Calculated properties

1. reaction Ru(EtCp)(dmpd)* + O* → Ru(cyclo[C(CH2CH3)CCHCHCH])(dmpd)* + OH* on Ru(10-15), dmpd: 2,4-dimethylpentadienyl: optB88-vdW//rev-vdW-DF2 (remark: the same calculation in rev-vdW-DF2 missed its lab check; the barrier may be far too high, as the path may not begin at the reactant's lowest pose) activation barrier from the separately adsorbed reactants 1.78 eV
2. acac* + CH3OH* → Hacac* + CH3O* on Mo(111), Hacac: acetylacetone (enol), acac: acetylacetonate: RPBE//rev-vdW-DF2 (remark: the saddle has no imaginary mode on a rigid slab) activation barrier from the separately adsorbed reactants 0.22 eV